Calculated properties

crystal	symmetry	system	method	result
NbO2	-	neutral Nb vacancy in a sheet, under +1% of biaxial strain in its plane, 36-atom cell	GGA-PBE	vertical distance between the top and bottom atoms 3.781 Å; mean radial displacement of the defect's first coordination shell (positive outward) 0.431 Å; greatest distance moved by any host atom 1.290 Å
HfO2	-	neutral missing hafnium atom in a sheet, 36-atom cell	GGA-PBE	vertical distance between the top and bottom atoms 2.112 Å; mean radial displacement of the defect's first coordination shell (positive outward) 0.208 Å; greatest distance moved by any host atom 0.209 Å
ZrTiSe4	-	aluminum substituting for titanium in a sheet, under +0.5% of biaxial strain in its plane, 25% Al	GGA-PBEsol	vertical distance between the top and bottom atoms 3.247 Å; mean distance between the dopant and its 6 nearest neighbours 2.585 Å; ΔA_atom/A_atom 0.000 %
WSSe	-	neutral missing sulfur atom (site 2 of 3) in a sheet, 27-atom cell	GGA-PBE	vertical distance between the top and bottom atoms 3.428 Å; mean radial displacement of the defect's first coordination shell (positive outward) -0.037 Å; greatest distance moved by any host atom 0.090 Å
TiSSe	-	arsenic substituting for sulfur in a sheet, 25% As	GGA-PBE	vertical distance between the top and bottom atoms 3.218 Å; mean distance between the dopant and its 3 nearest neighbours 2.541 Å; ΔA_atom/A_atom -0.911 %
MgAl2H8	P-3m1, No. 164	isolated sheet, 2 layers	r²SCAN+D3(BJ)	vertical distance between the top and bottom atoms 12.48 Å
GaSe	-	neutral Ga vacancy in a sheet, 36-atom cell	GGA-PBE	vertical distance between the top and bottom atoms 4.866 Å; mean radial displacement of the defect's first coordination shell (positive outward) -0.626 Å; greatest distance moved by any host atom 1.202 Å
HfS2	-	neutral sulfur-on-hafnium antisite in a sheet, 36-atom cell	DFT-LDA	vertical distance between the top and bottom atoms 2.913 Å; greatest distance moved by any host atom 0.166 Å